Simulation summary

Al6P5As [Cm]
functional: MACE-MPA-0 (machine-learned potential)
formation energy: -0.3 eV per atom

TaNbO5 [Pm]
functional: GGA-PBEsol
formation energy: -2.8 eV per atom

Li4NiTeO6 [C2]
functional: PBE+U
formation energy: -2.0 eV per atom

Re3MoS4Se4 [Pm]
functional: PBE+D3(BJ)
formation energy: -0.4 eV per atom